Simulation summary

[r²SCAN] Sc4MgCu5 (P4/mmm): ρλ product along the least favorable axis = 12.2 ×10⁻¹⁶ Ω m²
[r²SCAN] V₃Al intermetallic (P4/mmm): ρλ product along the least favorable axis = 70.3 ×10⁻¹⁶ Ω m²